Task: estimate the r2SCAN result for the (100) surface of PtAlSi in F-43m (ending in half a plane of Pt over AlSi).
Answer: γ_surf 1.89 J/m²

Task: estimate the r2SCAN+U result for the (1 0 1) surface of BaMnO(BO3) in Pnma (O (out of BaO3) termination above B, Ba, BaO2 (out of BaO3) and O, from the bulk band edges).
Answer: IP 4.22 eV

Q: What does r2SCAN+rVV10 give for a neutral Te vacancy in Cd8Te7Se in F-43m (site 4a at 0 0 0, Te-rich)?
A: The change in total magnetic moment is 0.0 μ_B.

Task: estimate the r2SCAN with HSE06 band edges result for a Zr-on-Dy substitution (Zr_Dy) in B-type Dy2O3 (4i site, fractional coordinates 0.47, 0, 0.19, growth regime where this defect forms most readily) (remark: further charges may be stable).
Answer: defect formation energy E^f for a mid-gap Fermi level -1.34 eV

Q: What does r2SCAN+rVV10 give for electron self-trapping in Ta2Sb2S7 in Imm2 (remark: no self-trapped carrier was found)?
A: The energy gain of the trapped state over the delocalized state is 0.00 eV.

Task: estimate the r2SCAN+rVV10 result for SrTeO3·H2O in P21/c.
Answer: energy of exfoliation 26.3 meV Å⁻², energy per atom required to isolate a layer from the bulk 49 meV atom⁻¹, exfoliation energy without layer relaxation 40.9 meV Å⁻² and monolayer IP 6.48 eV

Q: What does r2SCAN give for the (010) surface of Lu2Si2O7 in P21/c (ending in O over O and Lu, from the bulk band edges)?
A: The CBM depth below vacuum is 2.10 eV.

Q: What does r2SCAN give for the (11-20) Ca5Bi3O12 surface in P-62m (Ca2O2 termination above O)?
A: The electron work function is 3.18 eV.

Task: estimate the HSE06 result for the (1 1 2) Ca3ZnO4 surface in P4/mmm (CaO termination above CaZnO2, from the bulk band edges).
Answer: IP 4.72 eV

Q: What does r2SCAN give for the (1 1 0) MgGa2SnN4 surface in I-42m (MgSnN2 termination above Ga2N2 and, on the other side, Ga2N2 termination above MgSnN2)?
A: The average surface energy is 1.86 J/m², the energy of filled surface states above the top of the valence band is 0.28 eV, the lowest empty surface level below the bottom of the conduction band is 0.15 eV and the half the trace of the mean surface stress tensor (tensile positive) is -0.3 N/m.

Q: What does r2SCAN give for the (10-11) Ca5P3H surface in P63/mcm (a half-occupied layer of Ca2H termination above P)?
A: The calculated band gap at the surface is 0.86 eV.

Task: estimate the HSE06 result for the (0 1 0) surface of anhydrite (CaSO4) in Cmcm (2 O termination above CaS, from the bulk band edges).
Answer: CBM depth below vacuum 0.45 eV

Q: What does r2SCAN+rVV10 with HSE06 band edges give for a Mg-on-In substitution (Mg_In) in Na3Tm2InSe6 in C2/m (growth conditions giving the lowest defect formation energy) (remark: further charges may be stable)?
A: The defect formation energy E^f for a mid-gap Fermi level is -0.32 eV.

Task: estimate the r2SCAN result for the (1 0 0) YRhO3 surface in Pnma (2 O termination above Y, from the bulk band edges).
Answer: CBM depth below vacuum 3.66 eV

Task: estimate the r2SCAN+rVV10 with HSE06 band edges result for a Cd interstitial (Cd_i) in MgCdTe2 in P3m1 (remark: further charges may be stable).
Answer: ZPL (h⁺ capture at q = 0) 1.28 eV, relaxation energy E_rel (hole capture, initial charge 0) 0.29 eV, ⟨ħω⟩ (h⁺ capture, initial q = 0) 19 meV, lower bound on the Huang–Rhys factor S for hole capture in charge state 0 14.8, classical barrier ΔE_b for non-radiative hole capture in the 0 charge state 0.86 eV and luminescence band maximum for radiative capture of a hole by the defect with charge 0 1.00 eV

Q: What does r2SCAN with HSE06 band edges give for a missing Mg atom (Va_Mg) in BiMgVO5 in P21/c (remark: further charges may be stable)?
A: The zero-phonon line (ZPL) for electron capture at q = -1 is 2.98 eV, the reorganization energy for electron capture by the q = -1 defect is 1.25 eV, the mean phonon energy E_ph for capture of an electron by the -1 charge state is 49 meV, the lower bound on the Huang–Rhys factor S for electron capture in charge state -1 is 25.8, the classical barrier for electron capture by multiphonon emission at a center of charge -1 is 0.59 eV and the peak photon energy emitted if electron capture by the -1 charge state is radiative is 1.72 eV.

Q: What does r2SCAN+rVV10 with HSE06 band edges give for an interstitial Li atom (Li_i) in HfS2 in R-3m?
A: The (+/0) CTL above the VBM is 1.76 eV and the (+/0) CTL below the CBM is 0.02 eV.

Q: What does r2SCAN+U give for the (0 0 1) Co2(SeO3)F2 surface in Pnma (Se termination above 2 O (out of O2F2), 2 F (out of O2F2), O and 4 Co)?
A: The perpendicular relaxation of the outermost selenium atoms away from the slab's central plane is -0.16 angstrom.

Task: estimate the HSE06 result for a Be-on-Al substitution (Be_Al) in wurtzite AlN in P63mc (remark: further charges may be stable).
Answer: (0/-) CTL above the VBM 1.02 eV and (0/-) CTL below the CBM 4.58 eV

Task: estimate the r2SCAN result for the (1 1 2) Sr2Zn4AlSi3 surface in P-4m2 (ZnSi termination above Sr2Zn2AlSi).
Answer: electron work function 3.75 eV

Task: estimate the r2SCAN result for the (11-20) Sr4HfO6 surface in R-3c (2 Sr termination above 2 O).
Answer: γ_surf 0.86 J/m²

Task: estimate the r2SCAN result for the (001) surface of GdGaO3 in Pnma (ending in O over 2 O and Gd).
Answer: site-projected magnetic moment of the outermost Gd atoms 6.83 μ_B

Q: What does r2SCAN with HSE06 band edges give for antisite Y on the Sc sublattice (Y_Sc) in YSc3Se6 in P21/m (at (0.71, 0.25, 0.98), Wyckoff 2e, for the growth condition that minimizes the defect's E_f)?
A: The defect formation energy E^f for a mid-gap Fermi level is 0.01 eV.

Q: What does HSE06 give for the (0 0 1) surface of anorpiment (As2S3) (S termination above As, S, As, S and S, from the bulk band edges)?
A: The CBM depth below vacuum is 3.40 eV.